Bi₃In₄Sb (P4̄3m) / r²SCAN / polycrystalline shear wave velocity: 1.631 km s⁻¹ / Debye temperature derived from elastic moduli: 161.6 K
Ag₂AuCu₅ (Cmmm) / PET-MAD-S 1.6 (machine-learned potential) / polycrystalline shear wave velocity: 1.923 km s⁻¹ / Debye temperature derived from elastic moduli: 268.4 K
CuGaHg₂S₃Se (P1) / PET-OMAD-S (machine-learned potential) / polycrystalline shear wave velocity: 1.795 km s⁻¹ / Debye temperature derived from elastic moduli: 213.7 K
La3Cd2Sn2 (Immm) / GGA-PBEsol / polycrystalline shear wave velocity: 1.905 km s⁻¹ / Debye temperature derived from elastic moduli: 204.8 K
Ga4PAsSb2 (Pmm2) / GGA-PBEsol / polycrystalline shear wave velocity: 2.653 km s⁻¹ / Debye temperature derived from elastic moduli: 300.9 K
AuCaPt₂Y₂ (I4mm) / PET-MAD-S 1.6 (machine-learned potential) / polycrystalline shear wave velocity: 1.785 km s⁻¹ / Debye temperature derived from elastic moduli: 212.0 K
KTl2TaO4 (Cm) / GGA-PBEsol / polycrystalline shear wave velocity: 1.053 km s⁻¹ / Debye temperature derived from elastic moduli: 127.7 K
MoO₆W (P1̄) / HSE / polycrystalline shear wave velocity: 2.394 km s⁻¹ / Debye temperature derived from elastic moduli: 329.2 K
HI₃Rb₄ (Pm3̄m) / DFT-LDA / polycrystalline shear wave velocity: 1.362 km s⁻¹ / Debye temperature derived from elastic moduli: 129.9 K
Cd2YPO6 (R-3) / GGA-PBEsol / polycrystalline shear wave velocity: 3.510 km s⁻¹ / Debye temperature derived from elastic moduli: 523.7 K
rock-salt TiC (Fm-3m) / r²SCAN / polycrystalline shear wave velocity: 6.255 km s⁻¹ / Debye temperature derived from elastic moduli: 949.6 K [observed: transverse speed of sound 6.1 km/s (ceramic, 96% dense, pulse-echo ultrasonic), Debye temperature 923 K]
CdNaTe₂Tl (C2/m) / r²SCAN / polycrystalline shear wave velocity: 1.286 km s⁻¹ / Debye temperature derived from elastic moduli: 131.9 K
As₃Ga₄P (Pm) / GGA-PBEsol / polycrystalline shear wave velocity: 2.980 km s⁻¹ / Debye temperature derived from elastic moduli: 351.4 K
BaSb (C2/m) / GGA-PBEsol / polycrystalline shear wave velocity: 1.660 km s⁻¹ / Debye temperature derived from elastic moduli: 163.7 K
AsBi₂Ga₄Sb (I4̄) / PET-OMat-S (machine-learned potential) / polycrystalline shear wave velocity: 2.004 km s⁻¹ / Debye temperature derived from elastic moduli: 213.0 K
Mg₂O₄Pt (Cmmm) / GGA-PBEsol / polycrystalline shear wave velocity: 3.208 km s⁻¹ / Debye temperature derived from elastic moduli: 475.9 K